Calculated properties

Within DD-RSH-CAM, a Sr substitutional on Mo in 3R-MoS2 is found to have a r_min(Sr–S), charge state q = 0 of 2.69 angstrom, a strontium displacement from the lattice site in the 0 charge state of 0.13 angstrom, a r_min(Sr–S), charge state q = -1 of 2.70 angstrom, a strontium displacement from the lattice site in the -1 charge state of 0.06 angstrom, a r_min(Sr–S), charge state q = -2 of 2.68 angstrom and a strontium displacement from the lattice site in the -2 charge state of 0.03 angstrom.